Co2VSi2 (I4/mmm) by DFT (PBEsol) -> lowest optical phonon frequency at Γ (imaginary shown as negative) 133.1 cm^-1
trigonal Sn₄NiAuPd₂ (P3̄m1, No. 164) by MACE-MPA-0 (machine-learned potential) -> lowest optical phonon frequency at Γ (imaginary shown as negative) 57.29 cm^-1
tetragonal Ga₃Ir₂Fe (P4/mmm, No. 123) by PET-OMat-S (machine-learned potential) -> lowest optical phonon frequency at Γ (imaginary shown as negative) 65.53 cm^-1
SrAg3 (R-3m) by DFT (PBEsol) -> lowest optical phonon frequency at Γ (imaginary shown as negative) 47.94 cm^-1
trigonal ordered Cd₀.₂₅Mg₀.₅Zn₀.₂₅S (P3m1, No. 156) by AM05 -> lowest optical phonon frequency at Γ (imaginary shown as negative) 45.61 cm^-1
SnTe2 (P-3m1) by optB88-vdW -> lowest optical phonon frequency at Γ (imaginary shown as negative) 88.66 cm^-1
rhombohedral Mg₃GeZn₃O₇ (R3m, No. 160) by SevenNet-0 (machine-learned potential) -> lowest optical phonon frequency at Γ (imaginary shown as negative) -29.64 cm^-1
NbRuIrCu (Pmmm) by optB88-vdW -> lowest optical phonon frequency at Γ (imaginary shown as negative) 115.0 cm^-1
C26H12F6P2S4 (P-1) by rVV10 -> lowest optical phonon frequency at Γ (imaginary shown as negative) 17.88 cm^-1
CaAuF5 (P-1) by SevenNet-0 (machine-learned potential) -> lowest optical phonon frequency at Γ (imaginary shown as negative) 71.77 cm^-1
monoclinic Bi₂HgO₄ (C2/m, No. 12) by DFT (PBEsol) -> lowest optical phonon frequency at Γ (imaginary shown as negative) 44.27 cm^-1, mean electronic dielectric constant ε∞ 5.417, polarization-averaged long-wavelength refractive index 2.328
C3H3FN2O3 (P21/m) by rVV10 -> lowest optical phonon frequency at Γ (imaginary shown as negative) 30.95 cm^-1